SrCaMgAsP in Cmc2_1
functional: r²SCAN+D3(BJ)-ATM
electron effective mass m*: 0.36 m₀

Ga3Al2P3As2 in Imm2
functional: r2SCAN
remark: doubtful
electron effective mass m*: 0.29 m₀

KIn2F7 in Cmmm
functional: PBEsol
electron effective mass m*: 0.47 m₀

TiIrCdAl in F-43m
functional: PBEsol
electron effective mass m*: 1.61 m₀

B6P2AsSb3 in P3m1
functional: r²SCAN+rVV10
remark: doubtful: the gap is so narrow that the bands may be inverted
electron effective mass m*: 0.39 m₀

Fr2K3I2Br3 in C2/m
functional: PBEsol
electron effective mass m*: 0.34 m₀

Ca2In3GaTe8 in Pm
functional: HLE17
electron effective mass m*: 0.33 m₀

Bi4Se4I3Cl in Cm
functional: r²SCAN+D3(BJ)
electron effective mass m*: 0.45 m₀

K2SnWO6 in Fm-3m
functional: HSE06
remark: doubtful
electron effective mass m*: 1.79 m₀

CsRbH4N2 in Pm
functional: rMS-RPBEl
electron effective mass m*: 0.43 m₀

Ba2CaH6 in Fm-3m
functional: r2SCAN
electron effective mass m*: 0.43 m₀

CaZrO3 in R-3
functional: HSE06
electron effective mass m*: 1.90 m₀

RbBaAs in P4/nmm
functional: PBEsol
electron effective mass m*: 0.26 m₀

ordered Mg0.5Hg0.5Te in Pmn2_1
functional: TPSS
electron effective mass m*: 0.06 m₀

K3HF2 in Immm
functional: EV93
electron effective mass m*: 1.22 m₀

YLuPdZnO6 in R3
functional: BEEF-vdW
electron effective mass m*: 2.32 m₀

BaYTe2F in P4/mmm
functional: r2SCAN
electron effective mass m*: 0.28 m₀

RbKNaTaSe4 in I-4
functional: r2SCAN
electron effective mass m*: 1.16 m₀

SrAl2S4 in I422
functional: PBEsol
electron effective mass m*: 0.46 m₀

CaPbCl4 in P4/mmm
functional: PBEsol
electron effective mass m*: 0.42 m₀

Cs3KRb2Au3Br3 in Cm
functional: MS-B86bl
remark: doubtful
electron effective mass m*: 0.47 m₀

Sr3Lu2Ag2O5Se2 in I4/mmm
functional: r2SCAN
electron effective mass m*: 0.32 m₀

Na3Ag3As2 in R-3m
functional: BLYP
electron effective mass m*: 0.16 m₀

NaLiTiTeO6 in R3
functional: r²SCAN+D3(BJ)-ATM
remark: doubtful
electron effective mass m*: 1.18 m₀

NbRhGe in F-43m
functional: LMBJ
electron effective mass m*: 0.20 m₀

MgCdZn5O7 in R3m
functional: SCAN+rVV10
electron effective mass m*: 0.19 m₀

Ca3Al2Te6 in R3
functional: mTASK
electron effective mass m*: 0.58 m₀

Zr4Fe2Pt2Bi3Sb in C2
functional: r²SCAN-L
remark: doubtful
electron effective mass m*: 2.20 m₀

BaCaZnS3 in Cmcm
functional: PBEsol
electron effective mass m*: 0.45 m₀

Cs2PtH4 in I4/mmm
functional: r2SCAN
electron effective mass m*: 0.54 m₀

Ba3In2As4 in C2/m
functional: r2SCAN
electron effective mass m*: 0.30 m₀

RbKCdO2 in I4mm
functional: r2SCAN
electron effective mass m*: 0.71 m₀